Relaxed structures from a DFT study of these cases:
- Fe on Ga's site with added H near the interface of amorphous SiO2 on amorphous InGaZnO4
- Fe on Ga's site near the interface of amorphous SiO2 on amorphous InGaZnO4

They can include metastable forms and reference structures, such as a clean host or a free molecule. Learned potentials proposed many of the starting structures, and made any amorphous part.

A periodic cell (FeGa19HIn20O150Si35Zn20, charge +3, net moment 3 μB), relaxed in r2SCAN:
246
Lattice="11 0 0 0 11 0 0 0 26.3236" pbc="T T T"
O 6.891 4.543 0.011
Si 9.311 10.089 0.105
O 4.714 10.269 0.15
O 7.624 9.975 0.171
O 6.729 1.898 0.426
O 9.75 0.554 0.529
O 1.551 7.462 0.521
Zn 8.838 2.166 0.619
O 4.65 3.755 0.589
Zn 0.446 5.784 0.585
Ga 6.279 0.159 0.721
O 2.148 2.504 0.732
O 2.044 10.393 0.815
In 5.41 5.809 0.907
O 9.533 6.013 0.997
O 6.622 7.501 1.173
O 9.998 9.039 1.171
Zn 3.031 3.875 1.946
In 8.617 7.579 1.886
Ga 0.942 8.742 1.865
In 1.876 1 2.179
O 9.089 3.21 2.222
O 1.082 4.737 2.211
O 6.074 10.814 2.501
Zn 4.613 9.401 2.61
O 4.333 5.43 2.686
O 2.737 8.464 2.824
Ga 10.734 3.615 2.899
O 0.004 7.481 3.079
O 6.051 2.874 3.197
O 0.733 10.246 3.156
O 3.506 10.949 3.296
O 0.502 2.031 3.405
O 3.18 2.562 3.438
Zn 7.886 2.47 3.492
Zn 3.709 7.017 3.728
O 8.206 8.559 3.692
Ga 5.585 4.547 3.779
Zn 7.411 10.289 3.847
O 7.05 5.664 3.937
Zn 0.858 5.922 3.879
In 5.029 1.234 3.963
Ga 2.27 9.839 4.134
O 5.17 8.275 4.228
O 8.571 0.818 4.256
O 10.395 4.529 4.543
In 10.659 0.584 4.681
Zn 6.872 7.446 4.848
In 10.024 8.177 4.777
O 2.461 6.159 4.959
Ga 2.547 2.209 5.135
O 6.186 10.935 5.271
O 1.767 0.558 5.407
In 8.438 4.958 5.365
O 4.808 4.609 5.455
O 7.326 3.174 5.641
O 2.711 9.023 5.698
O 10.657 9.81 5.806
O 4.257 1.894 5.904
O 8.666 6.971 5.893
Zn 5.046 9.36 5.918
O 0.266 6.998 6.125
O 1.861 3.55 6.284
Zn 10.847 3.617 6.348
Ga 3.175 4.951 6.259
In 7.907 1.21 6.373
O 10.092 1.821 6.353
Ga 1.984 7.519 6.494
Ga 5.665 3.506 6.715
O 6.233 7.971 6.876
In 1.988 10.465 7.235
O 9.419 4.771 7.343
O 3.234 6.422 7.423
O 8.195 10.432 7.431
Ga 10.04 6.609 7.476
Ga 4.5 0.968 7.62
O 6.126 1.841 7.63
Zn 10.038 9.777 7.645
O 4.299 10.137 7.564
O 6.499 4.93 7.753
O 3.968 3.877 7.864
Ga 7.526 8.775 7.922
Zn 5.296 6.612 7.958
O 2.744 1.223 8.222
O 1.665 8.578 8.177
Zn 10.323 1.605 8.364
Ga 2.353 3.002 8.377
O 9.235 8.048 8.384
O 8.461 2.232 8.511
O 0.32 10.944 8.483
Ga 7.955 4.062 8.606
O 0.525 3.202 8.729
O 0.429 6.117 8.771
Ga 6.783 1.52 9.428
In 2.348 6.957 9.411
O 4.473 7.577 9.529
O 6.873 9.163 9.613
O 5.026 0.726 9.702
Zn 4.79 4.051 9.739
Ga 10.826 4.641 9.663
In 4.784 9.607 9.714
O 6.602 3.362 9.987
O 8.979 4.867 10
Zn 0.931 9.645 9.989
O 3.082 3.046 10.196
H 9.436 7.438 10.205
O 3.593 5.534 10.594
O 2.851 10.099 10.706
O 10.3 10.365 10.85
O 7.617 0.753 10.896
In 3.113 1.117 10.869
O 6.538 6.467 10.87
In 8.319 9.758 10.959
O 1.435 8.003 11.089
O 9.229 7.348 11.168
O 0.59 4.977 11.329
Fe 8.038 5.826 11.311
O 9.775 2.563 11.434
Ga 4.78 6.751 11.412
Zn 2.427 4.257 11.538
Ga 10.577 0.932 11.81
In 7.753 2.651 11.845
O 1.278 1.615 11.939
O 4.75 8.521 12.081
In 0.273 6.894 12.401
O 5.741 2.561 12.462
Zn 10.662 3.846 12.623
O 7.574 4.71 12.552
In 2.723 9.016 12.733
O 7.614 9.396 12.893
O 3.615 1.042 12.955
O 4.562 5.727 13.132
O 9.893 0.091 13.386
O 2.203 6.893 13.434
Si 5.076 1.471 13.528
O 2.448 4.178 13.468
O 5.957 0.108 13.627
O 10.137 5.567 13.591
O 10.397 8.427 13.6
Ga 5.744 9.17 13.578
O 1.351 10.222 13.746
Zn 7.903 0.211 13.836
Si 3.101 5.628 13.945
In 1.923 1.976 13.957
O 8.213 2.141 13.997
In 5.818 4.161 13.971
Zn 8.552 8.114 14.001
O 10.883 2.704 14.141
Si 10.817 9.927 14.106
O 4.054 9.233 14.522
O 6.624 7.797 14.562
O 4.944 2.441 14.797
Si 9.48 2.566 14.962
Si 9.763 5.471 15.183
O 9.096 4.045 15.508
O 6.42 5.226 15.518
O 3.433 5.625 15.521
O 8.652 6.665 15.469
O 10.274 9.986 15.648
Si 6.979 6.681 15.71
O 2.168 1.982 15.929
O 0.061 5.693 16.09
Si 4.048 9.674 16.109
O 9.73 1.535 16.17
O 5.359 10.606 16.26
O 7.865 10.785 16.413
O 2.728 10.483 16.546
Si 9.475 0.007 16.634
Si 2.472 0.986 17.15
O 4.414 3.736 17.071
Si 3.557 5.085 17.061
O 4.267 8.424 17.083
Si 6.487 0.18 17.248
O 6.641 7.252 17.163
O 6.3 1.779 17.402
O 2.048 4.872 17.615
Si 0.558 5.502 17.624
O 3.775 1.417 18.019
Si 4.96 2.524 17.972
O 4.371 6.096 18.032
Si 5.229 7.455 17.95
O 1.215 0.987 18.153
O 9.905 10.767 18.152
O 0.592 6.993 18.253
O 10.532 4.564 18.458
O 6.458 10.494 18.708
Si 10.889 0.737 19.026
O 10.032 2.088 19.26
O 5.35 3.089 19.438
O 5.704 8.066 19.373
O 2.602 8.11 19.601
Si 10.306 3.599 19.747
Si 1.151 7.389 19.709
Si 5.848 9.605 19.918
O 4.322 9.981 20.327
O 0.287 0.052 20.416
O 3.109 4.021 20.409
O 0.151 8.416 20.457
O 1.322 6.037 20.569
O 0.634 3.528 20.651
Si 4.686 3.865 20.679
O 9.095 4.138 20.703
O 5.25 5.377 20.869
Si 3.316 8.838 20.872
Si 1.76 4.577 21.079
Si 0.59 9.74 21.299
O 6.708 9.783 21.264
O 2.153 9.59 21.705
O 4.039 7.679 21.764
O 4.928 3.035 22.043
Si 5.003 6.42 22.081
Si 8.805 3.973 22.286
O 6.471 6.968 22.444
O 7.515 3.051 22.543
O 1.919 4.688 22.681
O 10.784 9.858 22.673
Si 6.715 10.379 22.79
O 6.039 0.846 22.864
O 8.892 8.052 22.88
Si 6.082 2.442 22.998
O 10.138 3.411 23.012
O 8.537 5.411 23.07
O 8.29 10.616 23.133
Si 7.844 6.892 23.241
O 4.365 5.569 23.339
Si 9.419 9.504 23.407
Si 2.92 5.037 23.885
O 6.029 9.396 23.858
O 5.765 2.882 24.534
Si 10.572 3.409 24.572
O 2.341 6.308 24.733
O 0.739 2.325 24.823
O 2.972 3.676 24.791
O 7.566 6.936 24.857
O 9.732 9.489 24.992
O 2.827 9.062 25.083
O 2.99 0.897 25.164
O 10.891 4.906 25.181
Si 2.249 2.352 25.43
O 9.147 3.144 25.355
In 8.703 5.265 25.602
In 6.165 8.449 25.628
Si 2.745 7.544 25.697
Si 3.127 10.443 25.914
Si 5.95 3.211 26.098
O 4.302 7.264 26.178

A periodic cell (FeGa19HIn20O150Si35Zn20, charge +3, net moment 3 μB), relaxed in r2SCAN:
246
Lattice="11 0 0 0 11 0 0 0 26.3236" pbc="T T T"
Si 9.31 10.092 0.109
O 7.623 9.976 0.189
O 4.716 10.26 0.154
O 6.732 1.893 0.41
O 9.754 0.557 0.525
O 1.561 7.461 0.514
Zn 8.831 2.162 0.615
O 4.662 3.751 0.581
Zn 0.46 5.785 0.571
Ga 6.274 0.159 0.726
O 2.166 2.502 0.737
O 2.044 10.394 0.814
In 5.42 5.798 0.902
O 9.547 6 0.997
O 6.644 7.478 1.157
O 10.008 9.041 1.164
In 8.635 7.573 1.88
Ga 0.935 8.749 1.856
Zn 3.022 3.88 1.951
In 1.864 1.004 2.181
O 9.062 3.217 2.213
O 1.075 4.74 2.198
O 6.052 10.828 2.505
Zn 4.593 9.414 2.607
O 4.308 5.433 2.667
O 2.72 8.474 2.821
Ga 10.714 3.627 2.874
O 10.981 7.495 3.069
O 6.021 2.875 3.186
O 0.72 10.257 3.155
O 3.49 10.958 3.308
O 0.472 2.038 3.374
Zn 7.858 2.487 3.492
O 3.159 2.572 3.455
Zn 3.686 7.018 3.717
O 8.184 8.581 3.66
Ga 5.554 4.548 3.769
Zn 7.396 10.306 3.845
O 7.019 5.663 3.903
Zn 0.832 5.933 3.864
In 5.01 1.242 3.976
Ga 2.249 9.845 4.133
O 5.147 8.278 4.221
O 8.544 0.839 4.259
O 10.378 4.544 4.512
In 10.639 0.613 4.671
Zn 6.853 7.454 4.817
In 9.992 8.197 4.766
O 2.429 6.174 4.946
Ga 2.539 2.228 5.157
In 8.417 4.97 5.333
O 6.17 10.94 5.278
O 1.743 0.584 5.421
O 4.774 4.617 5.442
O 7.299 3.183 5.619
O 2.68 9.042 5.701
O 8.611 6.985 5.836
O 10.57 9.85 5.787
O 4.247 1.91 5.928
Zn 5.017 9.367 5.915
O 0.226 7.027 6.111
O 10.073 1.856 6.342
O 1.845 3.57 6.296
Zn 10.833 3.653 6.321
Ga 3.15 4.982 6.257
In 7.892 1.237 6.38
Ga 1.945 7.538 6.488
Ga 5.633 3.518 6.703
O 6.202 7.992 6.871
In 1.983 10.495 7.248
O 9.412 4.796 7.287
O 3.204 6.455 7.406
Ga 10.019 6.633 7.484
O 8.133 10.51 7.537
O 6.117 1.884 7.648
Zn 10.001 9.827 7.637
O 4.268 10.161 7.558
Ga 4.504 0.987 7.653
O 6.476 4.93 7.731
O 3.953 3.924 7.877
Ga 7.505 8.794 7.902
Zn 5.286 6.623 7.971
O 1.62 8.607 8.173
O 2.741 1.258 8.267
Zn 10.325 1.653 8.347
O 9.211 8.102 8.295
Ga 2.349 3.052 8.403
O 8.461 2.281 8.518
O 0.304 10.98 8.47
Ga 7.934 4.096 8.581
O 0.429 6.127 8.735
O 0.518 3.231 8.767
Ga 6.792 1.573 9.449
In 2.307 6.982 9.404
O 4.423 7.592 9.503
O 6.846 9.069 9.629
O 5.043 0.713 9.693
Ga 10.796 4.69 9.663
In 4.766 9.602 9.705
Zn 4.817 4.142 9.752
O 8.939 5.04 9.868
O 6.605 3.372 10.047
Zn 0.868 9.625 9.966
O 3.11 3.068 10.216
O 3.488 5.575 10.585
O 6.315 6.045 10.595
O 2.819 10.083 10.678
In 3.057 1.111 10.778
O 10.241 10.382 10.81
In 8.258 9.856 10.881
O 7.587 0.836 10.951
Fe 7.959 6.005 11.123
O 1.382 8.011 11.106
O 0.569 4.968 11.323
Ga 4.754 6.719 11.373
O 9.72 2.61 11.493
Zn 2.436 4.25 11.561
O 9.1 7.137 11.739
Ga 10.485 0.945 11.784
O 1.222 1.563 11.909
In 7.69 2.746 11.957
O 4.763 8.493 12.036
In 0.252 6.847 12.419
O 7.777 4.877 12.595
O 5.721 2.665 12.682
Zn 10.867 3.735 12.663
In 2.716 9.026 12.688
O 3.615 0.954 12.842
O 7.609 9.432 12.816
H 8.608 5.034 13.11
O 4.518 5.74 13.13
O 9.89 0.047 13.381
Si 5.022 1.413 13.527
O 2.366 4.274 13.469
O 2.165 6.994 13.493
Ga 5.773 9.145 13.523
O 5.96 0.096 13.611
Zn 8.566 7.927 13.609
O 10.206 5.424 13.657
O 10.464 8.404 13.655
Zn 7.91 0.196 13.828
O 1.357 10.282 13.783
Si 3.046 5.697 13.915
In 1.832 1.535 13.968
O 8.236 2.116 14.058
Si 10.809 9.909 14.137
O 10.912 2.574 14.169
In 5.351 4.062 14.362
O 6.67 7.704 14.384
O 4.079 9.234 14.481
O 4.668 2.195 14.886
Si 9.515 2.522 15.011
Si 9.82 5.435 15.246
O 6.548 5.17 15.437
O 8.703 6.637 15.402
O 3.507 5.584 15.484
O 9.185 4.001 15.59
Si 7.039 6.661 15.591
O 10.349 10.008 15.692
O 2.064 1.932 15.919
O 0.116 5.711 16.131
Si 4.073 9.653 16.075
O 9.747 1.517 16.244
O 5.406 10.541 16.267
O 7.899 10.758 16.427
O 2.765 10.483 16.507
Si 9.502 10.982 16.675
O 4.478 3.75 16.987
O 6.642 7.282 17.015
O 4.237 8.384 17.039
Si 2.463 0.964 17.142
Si 3.594 5.097 17.057
Si 6.519 0.165 17.238
O 6.305 1.769 17.348
O 2.103 4.883 17.627
Si 0.601 5.499 17.66
Si 4.977 2.522 17.925
Si 5.274 7.462 17.874
O 3.766 1.453 17.978
O 4.446 6.083 18.008
O 1.244 0.907 18.188
O 9.913 10.727 18.199
O 0.613 6.984 18.293
O 10.59 4.537 18.477
O 6.489 10.539 18.723
Si 10.907 0.698 19.058
O 10.068 2.063 19.271
O 5.773 8.078 19.285
O 5.355 3.11 19.383
O 2.628 8.083 19.618
Si 1.175 7.375 19.747
Si 10.344 3.57 19.761
Si 5.886 9.596 19.893
O 4.355 9.954 20.297
O 3.133 4.019 20.403
O 0.299 0.039 20.462
O 0.186 8.405 20.501
O 1.337 6.016 20.595
O 0.669 3.496 20.669
Si 4.712 3.859 20.655
O 9.127 4.118 20.704
O 5.281 5.366 20.86
Si 3.353 8.824 20.872
Si 1.786 4.555 21.093
Si 0.631 9.73 21.337
O 6.73 9.747 21.252
O 2.204 9.588 21.712
O 4.088 7.67 21.758
O 4.966 3.007 22.002
Si 5.038 6.402 22.079
Si 8.833 3.961 22.288
O 6.506 6.949 22.438
O 7.54 3.044 22.544
O 1.949 4.661 22.691
O 10.844 9.833 22.722
O 6.073 0.828 22.84
Si 6.753 10.362 22.772
O 8.926 8.042 22.869
Si 6.106 2.424 22.981
O 10.163 3.395 23.014
O 8.57 5.402 23.064
O 8.333 10.608 23.088
Si 7.88 6.884 23.236
O 4.393 5.552 23.333
Si 9.447 9.494 23.406
Si 2.947 5.029 23.891
O 6.079 9.387 23.854
O 5.766 2.862 24.513
Si 10.592 3.403 24.576
O 2.367 6.307 24.724
O 0.759 2.322 24.829
O 2.995 3.672 24.801
O 7.599 6.933 24.849
O 9.712 9.483 24.997
O 2.835 9.062 25.081
O 3.006 0.894 25.167
O 10.909 4.904 25.174
Si 2.268 2.35 25.436
O 9.165 3.14 25.355
In 8.717 5.257 25.602
In 6.19 8.441 25.628
Si 2.759 7.543 25.695
Si 3.132 10.439 25.917
Si 5.953 3.205 26.077
O 4.317 7.265 26.175
O 6.895 4.538 26.3

A periodic cell (FeGa19HIn20O150Si35Zn20, charge +3, net moment 3 μB), relaxed in r2SCAN:
246
Lattice="11 0 0 0 11 0 0 0 26.3236" pbc="T T T"
Si 9.337 10.08 0.127
O 4.756 10.28 0.116
O 7.646 9.973 0.242
O 6.773 1.906 0.379
O 9.82 0.541 0.468
Zn 8.91 2.144 0.489
O 1.604 7.482 0.495
O 4.698 3.729 0.579
Zn 0.488 5.816 0.561
Ga 6.299 0.178 0.709
O 2.197 2.502 0.749
O 2.091 10.393 0.803
In 5.441 5.792 0.883
O 9.578 6.034 0.988
O 6.644 7.485 1.153
O 10.045 9.041 1.186
In 8.633 7.587 1.85
Ga 0.976 8.759 1.835
Zn 3.076 3.881 1.957
O 9.181 3.256 2.071
In 1.9 0.993 2.174
O 1.155 4.762 2.178
O 6.071 10.876 2.495
Zn 4.645 9.439 2.626
O 4.378 5.429 2.681
Ga 10.794 3.634 2.815
O 2.792 8.488 2.804
O 0.084 7.497 3.059
O 0.773 10.269 3.149
Zn 7.959 2.438 3.228
O 6.135 2.896 3.269
O 3.519 10.993 3.326
O 0.551 2.063 3.378
O 3.256 2.624 3.501
O 8.227 8.59 3.642
Zn 3.767 7.038 3.708
Ga 5.624 4.57 3.801
Zn 0.928 5.939 3.846
Zn 7.452 10.325 3.784
O 7.086 5.691 3.876
In 5.053 1.274 3.986
Ga 2.298 9.835 4.115
O 8.607 0.88 4.168
O 5.209 8.308 4.229
O 10.461 4.532 4.479
In 10.685 0.652 4.665
In 10.052 8.206 4.711
Zn 6.916 7.479 4.82
O 2.515 6.187 4.947
Ga 2.611 2.245 5.185
In 8.512 4.971 5.241
O 6.242 10.983 5.258
O 1.76 0.638 5.465
O 4.889 4.679 5.505
O 2.736 9.076 5.695
O 10.586 9.872 5.728
O 7.378 3.285 5.809
O 8.7 6.972 5.807
Zn 5.086 9.41 5.917
O 4.32 1.938 5.968
O 0.299 7.046 6.069
In 7.848 1.221 6.24
O 10.029 1.901 6.343
O 1.913 3.608 6.321
Zn 10.9 3.656 6.287
Ga 3.234 5.015 6.266
Ga 2.011 7.562 6.471
Ga 5.732 3.597 6.803
O 6.29 8.043 6.874
O 9.499 4.841 7.271
In 2.065 10.521 7.266
O 3.292 6.497 7.409
Ga 10.074 6.698 7.427
O 8.205 10.591 7.499
Zn 10.05 9.861 7.569
O 4.32 10.215 7.563
Ga 4.574 1.043 7.685
O 6.231 1.928 7.713
O 4.012 3.949 7.913
O 6.528 4.973 7.932
Ga 7.564 8.887 7.909
Zn 5.348 6.704 7.962
O 1.652 8.616 8.125
O 2.778 1.311 8.271
Zn 10.337 1.648 8.285
O 9.265 8.15 8.261
O 0.333 0 8.445
Ga 2.378 3.099 8.387
Ga 8.132 4.193 8.49
O 0.525 6.184 8.696
O 0.546 3.245 8.754
O 8.592 2.423 8.886
In 2.39 7.054 9.398
Ga 6.776 1.7 9.542
O 4.507 7.652 9.513
Ga 10.961 4.758 9.639
O 6.88 9.214 9.605
O 5.025 0.806 9.688
In 4.791 9.69 9.729
Zn 4.778 4.173 9.802
O 9.105 5.025 9.914
Zn 0.809 9.62 9.902
O 3.036 3.127 10.26
O 6.482 3.416 10.29
H 9.366 2.492 10.505
O 2.717 10.106 10.466
O 3.593 5.637 10.616
In 2.99 1.13 10.683
O 10.215 10.406 10.832
O 6.532 6.397 10.916
In 8.209 9.935 10.968
O 7.462 0.892 11.074
O 1.372 8.033 11.082
Fe 8.079 5.827 11.204
O 0.645 4.951 11.36
Ga 4.794 6.918 11.381
O 9.634 2.467 11.463
Zn 2.529 4.348 11.664
O 9.024 7.117 11.732
Ga 10.564 0.851 11.923
O 4.758 8.768 11.936
O 1.268 1.522 12.033
In 7.397 2.726 12.172
O 8.078 4.732 12.448
In 0.281 6.904 12.444
O 3.677 0.439 12.575
Zn 10.647 3.839 12.612
In 2.723 9.242 12.604
O 5.46 2.557 12.949
O 7.562 9.452 12.879
O 4.552 6.322 13.137
O 9.835 0.019 13.453
Si 4.779 1.157 13.509
O 2.837 4.471 13.574
O 2.091 7.181 13.557
Zn 8.454 7.871 13.614
Ga 5.698 9.141 13.551
O 10.418 5.461 13.696
O 10.357 8.388 13.659
O 5.91 0.064 13.849
O 1.277 10.259 13.84
Si 3.187 6.072 13.948
Zn 7.854 0.137 13.991
O 10.813 2.548 14.018
In 1.757 1.445 14.139
O 8.171 2.074 14.062
Si 10.736 9.857 14.199
O 6.55 7.7 14.387
O 4.002 9.221 14.509
In 4.735 3.811 14.584
O 3.882 1.839 14.699
Si 9.479 2.501 14.965
O 6.324 4.976 14.975
Si 9.761 5.429 15.173
O 8.499 6.474 15.196
Si 6.825 6.43 15.381
O 9.189 3.976 15.538
O 3.521 5.872 15.558
O 10.258 9.949 15.747
O 1.559 1.731 16.115
Si 3.994 9.586 16.112
O 9.705 1.496 16.195
O 10.899 5.853 16.204
O 5.321 10.461 16.366
O 7.82 10.815 16.392
O 2.698 10.411 16.584
Si 9.437 10.986 16.689
O 4.308 3.784 16.815
O 6.478 6.88 16.892
O 4.2 8.277 17.016
Si 3.478 5.215 17.063
Si 6.437 0.197 17.224
Si 2.272 0.855 17.242
O 6.116 1.801 17.19
O 1.979 4.931 17.54
Si 0.469 5.548 17.672
Si 4.817 2.552 17.84
Si 5.252 7.362 17.836
O 3.6 1.521 17.928
O 4.338 6.041 18.138
O 9.798 10.735 18.221
O 0.533 7 18.361
O 1.25 0.641 18.466
O 10.523 4.527 18.479
O 6.504 10.665 18.743
O 5.889 8.112 19.125
Si 10.802 0.623 19.163
O 5.259 3.212 19.235
O 10.046 2.047 19.259
O 2.594 8.069 19.613
Si 10.319 3.551 19.758
Si 1.149 7.359 19.797
Si 5.918 9.601 19.829
O 4.37 9.917 20.19
O 3.12 3.997 20.436
O 0.663 3.472 20.636
Si 4.711 3.886 20.606
O 1.339 5.992 20.619
O 0.181 8.373 20.588
O 0.013 10.987 20.618
O 9.114 4.107 20.702
O 5.264 5.396 20.809
Si 3.343 8.847 20.826
Si 1.765 4.524 21.112
O 6.73 9.716 21.21
Si 0.601 9.712 21.41
O 2.212 9.678 21.632
O 4.091 7.704 21.722
O 5.074 2.992 21.896
Si 5.02 6.415 22.047
Si 8.862 3.957 22.294
O 6.489 6.934 22.431
O 7.609 2.993 22.566
O 1.912 4.618 22.711
Si 6.806 10.342 22.73
O 6.118 0.806 22.802
O 8.922 8.01 22.843
Si 6.153 2.403 22.946
O 10.93 9.716 22.86
O 10.234 3.446 22.977
O 8.398 10.575 23.012
O 8.554 5.388 23.056
Si 7.866 6.867 23.229
O 4.361 5.537 23.268
Si 9.462 9.437 23.425
O 6.153 9.38 23.834
Si 2.93 5.035 23.881
O 5.764 2.847 24.471
Si 10.628 3.449 24.551
O 2.378 6.342 24.682
O 0.776 2.349 24.836
O 3.01 3.7 24.821
O 7.596 6.926 24.842
O 9.635 9.396 25.021
O 2.875 9.079 25.055
O 3.023 0.914 25.159
O 10.95 4.929 25.177
O 9.169 3.177 25.259
Si 2.284 2.367 25.444
In 8.749 5.268 25.608
In 6.218 8.453 25.622
Si 2.79 7.56 25.667
Si 3.166 10.454 25.897
Si 5.975 3.205 26.036
O 4.345 7.257 26.138
O 6.901 4.548 26.246

A periodic cell (FeGa19HIn20O150Si35Zn20, charge +4, net moment 2 μB), relaxed in r2SCAN:
246
Lattice="11 0 0 0 11 0 0 0 26.3236" pbc="T T T"
Si 9.3 10.073 0.117
O 4.744 10.264 0.119
O 7.619 9.97 0.216
O 6.77 1.903 0.374
O 9.768 0.543 0.496
O 1.587 7.479 0.498
Zn 8.877 2.162 0.555
O 4.698 3.733 0.573
Zn 0.478 5.815 0.575
Ga 6.282 0.178 0.703
O 2.209 2.502 0.751
O 2.079 10.391 0.807
In 5.43 5.787 0.869
O 9.557 6.026 0.974
O 6.623 7.485 1.15
O 10.012 9.047 1.185
Ga 0.99 8.759 1.844
In 8.604 7.575 1.853
Zn 3.073 3.881 1.962
O 9.146 3.256 2.131
In 1.915 0.997 2.183
O 1.135 4.758 2.183
O 6.07 10.866 2.489
Zn 4.646 9.427 2.616
O 4.367 5.427 2.674
Ga 10.786 3.633 2.842
O 2.797 8.483 2.811
O 0.074 7.492 3.048
O 6.099 2.9 3.227
O 0.776 10.258 3.15
O 0.514 2.038 3.348
Zn 7.928 2.467 3.333
O 3.529 10.978 3.323
O 3.221 2.6 3.494
O 8.22 8.589 3.642
Zn 3.762 7.028 3.709
Ga 5.62 4.576 3.791
Zn 7.447 10.325 3.78
O 7.086 5.695 3.882
Zn 0.915 5.938 3.859
In 5.051 1.27 3.979
Ga 2.299 9.839 4.126
O 8.604 0.869 4.177
O 5.221 8.288 4.231
O 10.457 4.529 4.499
In 10.686 0.646 4.672
In 10.053 8.207 4.706
Zn 6.923 7.479 4.841
O 2.508 6.186 4.95
Ga 2.618 2.239 5.201
In 8.505 4.969 5.269
O 6.234 10.97 5.252
O 1.77 0.625 5.458
O 4.883 4.674 5.49
O 7.365 3.249 5.717
O 2.759 9.066 5.695
O 10.603 9.863 5.728
O 8.682 6.983 5.791
Zn 5.072 9.407 5.919
O 4.333 1.939 5.961
O 0.287 7.038 6.067
In 7.854 1.206 6.254
O 10.032 1.894 6.346
O 1.914 3.604 6.32
Zn 10.897 3.656 6.32
Ga 3.236 5.011 6.269
Ga 2.008 7.555 6.469
Ga 5.737 3.585 6.774
O 6.296 8.039 6.864
O 9.48 4.844 7.279
In 2.078 10.513 7.274
O 3.294 6.495 7.406
Ga 10.095 6.683 7.456
O 8.22 10.571 7.488
Zn 10.063 9.841 7.571
O 4.332 10.216 7.563
Ga 4.584 1.046 7.69
O 6.248 1.929 7.697
O 4.022 3.944 7.903
O 6.548 4.97 7.876
Ga 7.569 8.878 7.917
Zn 5.349 6.694 7.96
O 1.643 8.608 8.114
O 2.782 1.312 8.259
Zn 10.341 1.638 8.294
O 9.27 8.136 8.26
Ga 2.384 3.099 8.387
O 0.338 10.992 8.444
Ga 8.112 4.191 8.543
O 0.547 3.246 8.742
O 0.537 6.17 8.697
O 8.6 2.413 8.876
In 2.398 7.059 9.4
Ga 6.789 1.699 9.537
O 4.514 7.658 9.5
O 6.89 9.225 9.606
O 5.033 0.817 9.676
Ga 10.968 4.749 9.652
In 4.802 9.695 9.743
Zn 4.787 4.169 9.795
O 9.115 5.024 9.93
Zn 0.808 9.624 9.916
O 3.044 3.128 10.252
O 6.517 3.437 10.251
H 9.379 2.499 10.517
O 2.721 10.108 10.453
O 3.61 5.638 10.603
In 2.986 1.132 10.682
O 10.216 10.422 10.828
O 6.542 6.409 10.883
In 8.212 9.942 10.986
O 7.463 0.901 11.074
O 1.37 8.037 11.076
Fe 8.08 5.842 11.218
O 0.664 4.952 11.362
Ga 4.807 6.921 11.374
O 9.637 2.48 11.476
Zn 2.552 4.354 11.66
O 9.026 7.129 11.739
Ga 10.564 0.858 11.935
O 4.767 8.773 11.928
O 1.27 1.53 12.027
In 7.408 2.731 12.176
In 0.287 6.906 12.45
O 8.035 4.753 12.461
O 3.679 0.439 12.565
Zn 10.693 3.834 12.625
In 2.732 9.241 12.611
O 5.462 2.562 12.93
O 7.569 9.454 12.891
O 4.56 6.327 13.128
O 9.835 0.016 13.455
Si 4.785 1.161 13.494
O 2.101 7.186 13.548
O 2.846 4.475 13.567
Zn 8.46 7.877 13.633
Ga 5.704 9.143 13.552
O 10.416 5.459 13.691
O 10.366 8.388 13.663
O 5.913 0.069 13.837
O 1.282 10.265 13.837
Si 3.198 6.075 13.944
Zn 7.854 0.136 14.024
O 10.825 2.538 14.021
In 1.768 1.442 14.132
O 8.18 2.074 14.064
Si 10.742 9.858 14.202
O 6.55 7.702 14.391
O 4.004 9.226 14.504
In 4.741 3.811 14.584
O 3.886 1.842 14.685
Si 9.488 2.501 14.967
O 6.329 4.974 14.969
Si 9.764 5.43 15.173
O 8.501 6.474 15.195
Si 6.826 6.428 15.383
O 9.199 3.975 15.537
O 3.527 5.873 15.553
O 10.267 9.95 15.751
O 1.587 1.751 16.114
Si 3.998 9.59 16.108
O 9.725 1.496 16.196
O 10.901 5.858 16.203
O 5.325 10.469 16.353
O 7.826 10.826 16.374
O 2.703 10.418 16.58
Si 9.443 10.988 16.69
O 4.308 3.783 16.812
O 6.476 6.873 16.893
O 4.205 8.282 17.012
Si 3.475 5.215 17.059
Si 6.441 0.201 17.215
Si 2.284 0.859 17.247
O 6.12 1.804 17.187
O 1.976 4.925 17.531
Si 0.471 5.553 17.671
Si 4.823 2.557 17.84
Si 5.25 7.36 17.834
O 3.607 1.522 17.935
O 4.33 6.044 18.135
O 9.788 10.743 18.225
O 1.235 0.66 18.449
O 0.548 7.004 18.359
O 10.52 4.541 18.487
O 6.513 10.659 18.729
O 5.886 8.109 19.124
Si 10.793 0.636 19.161
O 5.263 3.218 19.234
O 10.035 2.059 19.266
O 2.605 8.078 19.614
Si 10.31 3.564 19.763
Si 1.162 7.365 19.796
Si 5.923 9.601 19.818
O 4.38 9.927 20.188
O 3.109 3.98 20.43
Si 4.701 3.887 20.6
O 1.355 5.998 20.621
O 0.192 8.379 20.585
O 0.023 10.998 20.612
O 0.646 3.483 20.652
O 9.108 4.12 20.718
O 5.239 5.402 20.807
Si 3.35 8.86 20.826
Si 1.763 4.526 21.109
O 6.739 9.715 21.2
Si 0.609 9.72 21.402
O 2.218 9.692 21.631
O 4.098 7.721 21.731
O 5.067 2.999 21.895
Si 5.015 6.423 22.044
Si 8.853 3.957 22.305
O 6.497 6.922 22.416
O 7.599 3 22.584
O 1.913 4.614 22.712
Si 6.799 10.342 22.716
O 6.111 0.806 22.792
O 8.928 8.008 22.849
Si 6.141 2.401 22.94
O 10.93 9.726 22.85
O 10.213 3.425 23.002
O 8.389 10.576 23.013
O 8.558 5.385 23.095
Si 7.861 6.875 23.228
O 4.359 5.554 23.278
Si 9.464 9.444 23.412
O 6.143 9.376 23.819
Si 2.932 5.033 23.878
O 5.751 2.836 24.47
Si 10.637 3.425 24.561
O 2.357 6.326 24.692
O 0.79 2.339 24.843
O 3.016 3.698 24.818
O 7.582 6.943 24.841
O 9.645 9.424 25.013
O 2.857 9.073 25.056
O 3.03 0.908 25.164
O 10.935 4.924 25.177
O 9.203 3.163 25.326
Si 2.3 2.364 25.446
In 8.733 5.276 25.572
In 6.185 8.453 25.608
Si 2.773 7.552 25.664
Si 3.154 10.446 25.898
Si 5.971 3.202 26.028
O 4.329 7.253 26.134
O 6.904 4.542 26.235
